monoclinic CaMn4O5 [C2/m] by r2SCAN+U => energy of formation -2.22 eV/atom
rhombohedral Pb3Sb4O9(3-1-21) surface [R3] by DFT (r2SCAN) => surface energy 0.23 J/m2
Sn3Se2S [Pnma] by r2SCAN+rVV10 => net moment 0.00 μB/atom
hexagonal Hf5Ir3B(21-31) surface [P63/mcm] by DFT-PBEsol => surface energy 2.13 J/m2